[PBE+D3(BJ)] 6H-SiC (P63mc), started as P63mc (remark: doubtful: it includes the strain energy of another functional's geometry): relative total energy (R3m phase taken as zero) = -0.83 meV/atom